First-principles data

When aqueous-phase Ta–N bond scission by F⁻ in the model cluster TaO(OH)2-NHTaO(OH)2 for the oxidised surface of tantalum nitride (3 additional explicit water molecules, 1 M etchant, pathway in which the metal first binds the incoming group) is calculated with r2SCAN-D4/SMD//B3LYP-D4 (remark: this method missed its lab check; the change with temperature is unreliable; the metal has fewer neighbors than in many solids, so may react far more easily than its film; the metal may hold too few waters; ωB97M-V's barriers on metals are below measured ones; forms with a further bridge, which can be much lower, were left out), the log10 of the per-bond transition state theory rate in s⁻¹ at 80 °C in 1 M etchant is 7.6.

When Cr on Ru's site in RuAl (Pm-3m) is calculated with PBEsol on r2SCAN geometries (remark: not checked against measurements), the defect formation energy of dissolved Cr, chemical potentials fixed by bulk Cr and bulk Ru is 1.12 eV.